DFT results

P on Ge's site next to P on Si's site in zinc-blende SiGe (F-43m) (an ordered alloy, charge +1, spin 1/2, about C3v symmetry, nucleus: Si with 4 Ge at 2.40 Å, 7.95 Å from the atom with the most spin, mean of 3 alike) was studied in PBEsol on HSE06 geometries (remark: the isotropic part lacks core polarization), where its isotropic ²⁹Si hyperfine coupling a equals -22.6 MHz and its axial ²⁹Si hyperfine coupling b (A∥ = a + 2b) equals -1.36 MHz.
La on Ga's site in Ga7AlAs8 (F-43m) (an ordered alloy, on the 4a site with 4 As neighbours at a mean 2.46 Å) was studied in hybrid DFT (HSE06) (remark: this charge state isn't settled), where its distance from the La atom to its nearest neighbour, As (charge +1) equals 2.79 Å and its displacement of the La atom from the lattice site (charge +1) equals 1.03 Å.
Within TASK, an As dangling bond (backed by two Ga and one As) with S in place of the As near the interface of Al2O3 on As-terminated GaAs(001) (within GaAs at 1.2 Å from interface 2, formed by Al₂O₃ and the lower GaAs(001) surface terminated by arsenic) (remark: one site in one model; the same calculation in HSE06 missed its lab check) is found to have a transition level above valence band of GaAs (0/-1) of 0.60 eV and a transition level above valence band of GaAs (-1/-2) of 1.01 eV.
the aqueous conversion of [Ba(NO3)(H2O)8]⁺ (capped square antiprismatic, singlet, ligand bound by 1 O) to [Ba(NO3)(H2O)6]⁺ (dodecahedral, singlet, ligand bound by 2 O) (balanced by liquid water; ligand, in any protonation state: nitrate) was studied in LC-ωPBE-D3(BJ)/SMD//B3LYP-D4 with no outer waters (remark: not checked against measurements), where its standard Gibbs energy change at 25 °C equals -17.5 kJ/mol.
Within r²SCAN on r²SCAN+rVV10 geometries, a surface Cu atom (bonded to 9 Cu, and to Hf of the adsorbate; 0.1 Å above the adsorbate-free surface's top heavy atom) beside intact adsorbed Hf(NEtMe)4 on bare Cu(111) (coverage 0.67 per nm²) is found to have a Bader charge of Cu (ground state) of -0.10 e and a Bader charge of Cu (with the core hole, counting its charge) of 0.38 e.
Within harmonic transition-state theory on optB88-vdW//rev-vdW-DF2, the decomposition Mo(CO)₂* → Mo(CO)* + CO* on MoSi₂(110) (tetragonal, Mo/Si-terminated) (remark: the same calculation in rev-vdW-DF2 missed its lab check on barriers) is found to have a log10 of the forward rate constant in s⁻¹ (200 °C) of 6.3, a log10 of the forward rate constant in s⁻¹ (300 °C) of 7.5, a log10 of the forward rate constant in s⁻¹ (400 °C) of 8.3 and a log10 of the backward rate constant in s⁻¹ (300 °C, per site at unit coverages) of 10.3.
Within ωB97X-D3(BJ), gaseous GaH2(hmds)⁺ (doublet, cation of: (bis(trimethylsilyl)amido)dihydridogallium) is found to have a zero-point energy of 6.621 eV.
Wᵢ in monoclinic hafnium(IV) oxide (ground-state configuration in each charge state) was studied in DD-r²SCAN (remark: the supercell may bias an open shell's anisotropy; not checked against measurements), where its lowest principal value of the elastic dipole (positive if it expands the crystal) (charge +1, Fermi level at the valence band top) equals 14.4 eV, its middle principal value of the elastic dipole (positive if it expands the crystal) (charge +1, Fermi level at the valence band top) equals 18.0 eV and its highest principal value of the elastic dipole (positive if it expands the crystal) (charge +1, Fermi level at the valence band top) equals 28.4 eV.